Computed values

With HSE06 on r2SCAN geometries, we obtain for a Ga atom (bonded to 5 O at 1.87 to 2.00 Å) in amorphous Ga-Zn oxide (Ga:Zn = 2:1) (defect-free, quenched sample 5) (remark: such values missed their lab check; a learned potential made the glass) a gallium-71 quadrupolar coupling C_Q of 18.1 MHz.
With HISS, we obtain for Si-site Cr in sinoite (Si2N2O) (total spin moment of 3 μB in the -1 charge state and 4 μB in the -2 charge state) (remark: such values missed their lab check) a reorganisation energy λ for q = -1, starting at the q = -2 equilibrium geometry of 1.08 eV, a Huang-Rhys parameter for charge state -1, from the relaxed geometry of charge state -2 of 18, an effective phonon energy ħΩ in charge state -1, along the -1/-2 configuration coordinate of 53 meV, a reorganisation energy λ for q = -2, starting at the q = -1 equilibrium geometry of 1.03 eV, a Huang-Rhys parameter for charge state -2, from the relaxed geometry of charge state -1 of 19 and an effective phonon energy ħΩ in charge state -2, along the -1/-2 configuration coordinate of 47 meV.